Calculated properties

formula & system & method & remark & ¹⁷O quadrupolar coupling constant C_Q [MHz] \\
\hline
amorphous In-Ga-Zn-O (In:Ga:Zn = 2:1:3) & O atom (bonded to 1 In and 3 Zn at 1.91 to 2.20 Å), defect-free, quenched sample 2 & HSE06 on r2SCAN geometries & such values missed their lab check; a learned potential made the glass & 3.27 \\